Computed values

compound & space group & method & polycrystalline shear modulus in the Voigt-Reuss-Hill approximation [GPa] & E$_{Hill}$ [GPa] & frequency of the highest optical mode at Γ in the computed cell [cm-1] & ΔH$_{mix}$ relative to AsSeCl (P3m1) and AsSCl (P3m1) [meV atom⁻¹] & polycrystalline Poisson's ratio ν (Hill average) \\
\hline
As$_3$Se$_2$SCl$_3$ & R3, rhombohedral & MACE-MPA-0+D3(BJ) (machine-learned potential) & 6.91 & 18.52 & 288.9 & -2.054 & 0.340 \\